How well do first-principles methods describe Cs2MoBr6 (Fm-3m)?

Lattice constant a: calculated: r2SCAN 10.81 Å | expt.: 10.7 Å (cubic)